First-principles data

[HSE06 (relaxed in HSE06)] fluorine substituting for oxygen in amorphous indium gallium zinc oxide (In:Ga:Zn = 3:2:1), at an O site originally bonded to Zn at 2.01 Å, In at 2.04 Å, In at 2.10 Å (remark: a learned potential made the glass; not checked against measurements; one site in one model): (1+/1-) transition level below the conduction band = -0.65 eV
[detailed balance with unit sticking on optB88-vdW//rev-vdW-DF2] CH3CH2CH2CH3 adsorbed on Al-terminated θ-CuAl2(001) (remark: the same calculation in rev-vdW-DF2 missed its lab check on binding energies): log10 of the desorption rate constant in s⁻¹ at 200 °C = 11.1, log10 of the desorption rate constant in s⁻¹ at 300 °C = 11.8, log10 of the desorption rate constant in s⁻¹ at 400 °C = 12.2
[LDA] 3L H-MoTe2 (AbA CaC AbA), sites lettered from the bottom, anions in capitals, doped by two symmetric gates, carriers at 300 K, atoms held fixed (remark: not checked against measurements): carrier fraction in layer 1 (counted from the bottom) at 0.3×10¹³ cm⁻² hole doping = 0.28, carrier fraction in layer 2 (counted from the bottom) at 0.3×10¹³ cm⁻² hole doping = 0.43, carrier fraction in layer 3 (counted from the bottom) at 0.3×10¹³ cm⁻² hole doping = 0.28, fraction of the added charge held by layer 1 from the bottom with the stack doped to 0.3×10¹³ electrons per cm² = 0.23, fraction of the added charge held by layer 2 from the bottom with the stack doped to 0.3×10¹³ electrons per cm² = 0.54, fraction of the added charge held by layer 3 from the bottom with the stack doped to 0.3×10¹³ electrons per cm² = 0.23
[transition-state theory on HSE06-D3(BJ)//r²SCAN+rVV10] a-Al2O3 slab with 7.2 surface OH per nm², reaction acetone → C3H5O* + H* (as an enolate), 1.11 nm² cell, gas at 10 Pa (remark: r2SCAN+rVV10 missed its lab check on sticking probabilities; a lower path may exist; includes a surface proton's move; one patch of a glass that a learned potential made; other bonds change too; the slab has a lower form; with estimated vibrations): decadic logarithm of the rate coefficient in s⁻¹ for reaction out of the adsorbed state at 250 °C = 2.5
[RPBE + a Boltzmann size-effect model] Y2Rh3Ge (space group R-3m), averaged over orientations, single crystal with fully diffuse surfaces (remark: not checked against measurements; its bulk resistivity comes from a calculation that missed its lab check): thin-film resistivity at 295 K and 5 nm thickness = 53.6 micro-ohm cm, thin-film resistivity at 295 K and 10 nm thickness = 44.3 micro-ohm cm, thin-film resistivity at 295 K and 20 nm thickness = 39.6 micro-ohm cm, thin-film resistivity at 295 K and 50 nm thickness = 36.9 micro-ohm cm
[r²SCAN molecular dynamics] amorphous SiO2 with 1.4 free OH per nm², recoil ejection of OH from the surface, kick along the outward normal to the group OH as a whole, which has 1 O-Si bond to the surface and whose O lies 0.11 Å below the highest atom, 1.45 nm² cell at 0 K, one trajectory after a recoil of 8.042 eV (remark: a learned potential made the glass): largest displacement of any substrate atom when the OH fragment breaks free of the surface = 1.04 angstrom
[HSE06] wurtzite ZnO with Sr on 25% of the cation sites, stress-free, one quasi-random Zn36Sr12O48 cell (remark: the same calculation in r2SCAN+rVV10 missed its lab check): ε∞ (E ⊥ c) = 3.59, high-frequency dielectric constant parallel to the c axis = 3.61
[DD-PBE0 on HSE06 geometries] sinoite (disilicon dinitride oxide), B-on-Si substitution (BSi), charge +1, spin 1, about C1 symmetry, nucleus: Si with 1 O at 1.61 Å and 3 N at 1.70 to 1.82 Å, 3.4 Å from the atom with the most spin, mean of 2 alike (remark: the isotropic part lacks core polarization): isotropic hyperfine interaction with the ²⁹Si nucleus = 14.1 MHz, ²⁹Si anisotropic hyperfine parameter b (with A∥ = a + 2b) = -0.27 MHz
[PBEsol on rescaled r²SCAN geometries] nickel monoaluminide (NiAl) (space group Pm-3m), sulfur trapped by the nickel vacancy, S next to 8 Al and 6 Ni, including the vacancy's formation, S taken from S2 gas, removed Ni referred to the pure element (remark: not checked against measurements): solution energy E_sol excluding zero-point energy = 1.46 eV, heat of solution with the ZPE correction calculated in r2SCAN = 1.46 eV
[RPBE] molybdenum at the (11-23)[1-100] symmetric tilt grain boundary in hcp ruthenium, one solute atom per 0.83 nm² (remark: the same calculation in r2SCAN missed its lab check): ΔE_seg for the most stable segregation site, bulk Ru substitutional reference (negative = attractive) = -0.30 eV
[r2SCAN] amorphous Ga-Zn oxide (Ga:Zn = 1:5), Ga atom (neighbours O at 1.85, 1.86 and 1.88 Å; nearest metal Zn at 2.89 Å; 1.75 Å from the defect) with the most spin in its sphere at an O vacancy holding one H (charge 0; as H on metal; the missing O was bonded to 1 Ga and 3 Zn; nearest metals Ga at 1.7 Å, Zn at 2.1 Å, Zn at 2.1 Å, Zn at 2.5 Å and Ga at 3.2 Å) (remark: not checked against measurements; a learned potential made the glass; this method's Ga and In couplings were 30 to 70% too small in two measured radicals; the isotropic part lacks core polarization; this form is never the stable one in HSE06): isotropic hyperfine coupling a_iso of gallium-69 = 2161 MHz, smallest-magnitude ⁶⁹Ga A-tensor principal value = 2087 MHz, ⁶⁹Ga HFC tensor principal value of intermediate magnitude = 2089 MHz, ⁶⁹Ga hyperfine coupling Azz (largest-magnitude principal value) = 2308 MHz
[HSE06] Ge4Se3S (space group P-1), Zr-on-Ge substitution (ZrGe), an ordered alloy, on the 2i site with 1 S + 2 Se neighbours at a mean 2.53 Å (remark: a lower state may be missing; less sure for a partly filled d or f shell): (2+/1+) double donor level above the valence band = 0.52 eV, (2+/1+) double donor level below the conduction band = 0.94 eV, (1+/0) donor level above the valence band = 1.20 eV, (1+/0) donor level below the conduction band = 0.26 eV
[PBEsol] Ni2TaAl (space group Fm-3m) (remark: not checked against measurements; the lattice has imaginary phonons at 295 K in one or more functionals): ballistic-limit conductance per cross-sectional area, current crossing the (001) plane = 0.588 ×10¹⁵ S/m², ballistic-limit conductance per cross-sectional area, current crossing the (110) plane = 0.623 ×10¹⁵ S/m², ballistic-limit conductance per cross-sectional area, current crossing the (111) plane = 0.653 ×10¹⁵ S/m², orientation-averaged ballistic conductance per unit area = 0.625 ×10¹⁵ S/m²
[r²SCAN ΔSCF on r²SCAN+rVV10 geometries] clean C54-TiSi2(001), Cl atom (bonded to Ti of the surface) of reacted ClF3 (split into Cl (on Ti) and 3 × F (on Ti)), coverage 0.64 per nm² (remark: not checked against measurements; the thin slab distorts; the surface is metastable, as it has a lower form; other products may be lower): work-function-corrected Cl 2p3/2 binding energy shift vs. Cl with 3 bonded F neighbours in ClF3 vapour (Φ of the adsorbate-free surface added) = -11.05 eV, initial-state Cl 2p3/2 binding energy shift (vs. Cl bound to 3 F in gaseous ClF3, work function of the adsorbate-free surface added) = -7.49 eV, relaxation contribution to the Cl 2p3/2 chemical shift relative to Cl bonded to 3 F in the free ClF3 molecule, after addition of the adsorbate-free substrate's work function = -3.56 eV
[r²SCAN+rVV10] tetragonal (P42/nmc) HfO2:Ba with Ba at a cation-site fraction of 3.12% and compensating V_O at an O-site fraction of 1.56%, clamped to the polar phase's (001) plane at +2% biaxial strain, in its own lowest orientation, one quasi-random Hf31BaO63 cell (remark: this method missed its lab check; the tetragonal cell is distorted, and is tetragonal only on average): energy difference from the polar Pca2_1 film, E − E_film(Pca2_1) = 76.2 meV per formula unit
[harmonic transition-state theory on RPBE//rev-vdW-DF2] reaction Mo((CH3)3CN)2(N(CH3)2)2* → Mo(CH3C(CH2)(CH3)N)((CH3)3CN)(N(CH3)2)2* + H* on Mo(110) precovered with 4.6 NH per nm², 1.75 nm² cell (remark: may be too fast, as any rise to the separated fragments isn't counted; the reactant is unbound in this method, so this means little): log10 of the forward rate constant in s⁻¹ at 200 °C = 4.9, log10 of the forward rate constant in s⁻¹ at 300 °C = 6.3, log10 of the forward rate constant in s⁻¹ at 400 °C = 7.3
[r²SCAN on r²SCAN+rVV10 geometries] clean NiSi(010) slab (Miller indices referred to the Pnma cell with b shortest), Br atom (bonded to Si, and to Ni of the surface) of intact adsorbed SiBr4, coverage 0.89 per nm² (remark: the thin slab distorts; the surface is metastable, as it has a lower form; at best metastable, as a reacted form is lower): atoms-in-molecules (AIM) charge on Br in the ground state = -0.62 e, q_Bader(Br) with the core hole (hole charge included) = -0.07 e, change in adsorbate Bader electron population from the ground state to the core-hole state (overestimates electron transfer) = 0.66
[r²SCAN+rVV10] w-AlN with 6.25% Zr and 2.08% compensating vacancies on the cation sublattice, stress-free, one quasi-random Al44Zr3N48 cell: clamped static relative permittivity perpendicular to the c axis = 8.35, εzz (static, z ∥ c) at constant strain = 11.66
[scalar-relativistic MP2] F–I pair (neutral atoms, isolated), lowest electronic state found, relative to the separate atoms (remark: not checked against measurements): pair interaction energy at an interatomic distance of 1.8 Å = -3.043 eV
[PBEsol ΔSCF on r²SCAN+rVV10 geometries] pristine Cu(111), C atom (bonded to 3 H and Si; one of 2 alike) of intact adsorbed SiMe2(NMe2)2, coverage 1.14 per nm² (remark: its lab check passed, but had no case like this; the hole is probably overscreened in this small cell): C 1s BE (vs. EF, one-point calibration to experiment) = 284.66 eV
[rev-vdW-DF2//r²SCAN+rVV10] TiN(111), with a full layer of O in the places of the next N, after adsorbing 19.4 F per nm², 0.93 nm² cell (remark: a rebuilt layer, which a real surface needn't reach): E_vac − EF = 7.37 eV, work-function difference, modified minus unmodified surface = 1.56 eV
[r2SCAN] amorphous In-Ga-Zn-O (In:Ga:Zn = 2:3:1), Ga atom (bonded to 4 O; 3.60 Å from the defect) at an O vacancy holding two H (charge 0; as two H on metals; the missing O was bonded to 2 In, 1 Ga and 1 Zn; nearest metals In at 1.8 Å, Ga at 2.1 Å, Zn at 2.4 Å, In at 2.4 Å and In at 3.4 Å) (remark: such values missed their lab check; a learned potential made the glass): ⁷¹Ga C_Q = -8.2 MHz, electric field gradient asymmetry parameter = 0.17
[HSE06-D3//r²SCAN+rVV10] iPrOH adsorbed on β-Si3N4(0001) with 6.0 F and 6.0 NH per nm², coverage 0.67 per nm², intact (remark: not checked against measurements): adsorption energy (negative if bound) = -0.60 eV
[PBEsol] PtIn2 (space group Fm-3m) (remark: not checked against measurements): ρ₀λ figure of merit in the constant-mean-free-path approximation = 9.42 ×10⁻¹⁶ Ω m²
[harmonic transition-state theory on rev-vdW-DF2] the reaction CoCp2* + O* → Co(cyclo[CCHCHCHCH])(Cp)* + OH* on Co(0001) (remark: this method missed its lab check on barriers): log10 of the forward reaction rate per site in s⁻¹ at unit coverages and 200 °C = 5.3, log10 of the forward reaction rate per site in s⁻¹ at unit coverages and 300 °C = 6.5, log10 of the forward reaction rate per site in s⁻¹ at unit coverages and 400 °C = 7.4, log10 of the reverse rate constant in s⁻¹ at 300 °C, per site at unit coverages = -5.1
[LAK on r²SCAN geometries] InGaZnO4 (amorphous), O atom (bonded to 3 Ga and 1 Zn; 3.68 Å from the defect) at an O vacancy holding two H (charge 0; as two H on metals; the missing O was bonded to 2 In, 1 Ga and 1 Zn; nearest metals Ga at 2.1 Å, In at 2.2 Å, Zn at 2.3 Å, In at 2.5 Å and Zn at 3.2 Å) (remark: such values missed their lab check; a learned potential made the glass): ¹⁷O quadrupolar coupling constant C_Q = -3.01 MHz
[HSE06-D3(BJ)//r²SCAN+rVV10] clean silicon (001) surface with a 2×1 reconstruction, reaction NH3(g) → NH2* + H* (dissociative adsorption) at neighbouring atoms of two dimers in one row (bare Si and bare Si), 2.36 nm² cell (remark: r2SCAN+rVV10 missed its lab check on barriers; the path was followed in a higher electronic state): ΔE‡ (from the adsorbed state) = 1.22 eV, ETS − E(separated reactants) = -0.43 eV, reverse barrier = 1.60 eV
[optB88-vdW//rev-vdW-DF2] CHCHCHCO adsorbed on Rh(111) (remark: the same calculation in rev-vdW-DF2 missed its lab check): ΔEf (vs. CH4(g), H2O(g), H2(g)) = 4.08 eV
[r2SCAN] Ga2O3 (amorphous), O atom (bonded to 3 Ga; 2.48 Å from the defect) at interstitial H (charge -1; as H on metal; nearest metals Ga at 1.6 Å, Ga at 1.7 Å, Ga at 2.5 Å, Ga at 2.6 Å and Ga at 3.2 Å) (remark: not checked against measurements; a learned potential made the glass; usually not the lowest form at this charge; without the cell's charged background, about 0.2 eV higher per unit of positive charge; with the core hole its sign may differ): initial-state O 1s binding energy relative to the average for oxygen in the defect-free film = -0.12 eV, O 1s binding energy shift without final-state effects, relative to the same atom in the absence of the defect = -0.13 eV
[r2SCAN] amorphous In-Ga-Zn oxide (In:Ga:Zn = 1:3:6), In atom (bonded to 6 O; 2.71 Å from the defect) at interstitial H (charge -1; as a hydroxyl; nearest metals Zn at 2.4 Å, Zn at 2.7 Å, In at 2.7 Å, In at 2.7 Å and In at 2.8 Å) (remark: not checked against measurements; a learned potential made the glass; metals trap two of the electrons, and in HSE06 such forms are almost never as stable as charge +1; includes a lasting rearrangement of the glass; without the cell's charged background, about 0.2 eV higher per unit of positive charge; with the core hole its sign may differ): initial-state In 1s binding energy relative to the average for indium in the defect-free film = -0.39 eV, In 1s binding energy shift without final-state effects, relative to the same atom in the absence of the defect = -0.07 eV
[rev-vdW-DF2] SiCl3N(CH3)2(ads) on CoSi2(111) with Si termination (remark: this method missed its lab check on binding energies): Gibbs free energy change on adsorption (harmonic) at 200 °C and 10 Pa = 0.72 eV, Gibbs free energy change on adsorption (harmonic) at 300 °C and 10 Pa = 1.00 eV, Gibbs free energy change on adsorption (harmonic) at 400 °C and 10 Pa = 1.26 eV
[scalar-relativistic Hartree-Fock] F–Mg pair (neutral atoms, isolated), lowest electronic state found, head-on collision, by centre-of-mass energy (remark: not checked against measurements): closest-approach distance at 1000 eV = 0.3156 angstrom, closest-approach distance at 3000 eV = 0.184 angstrom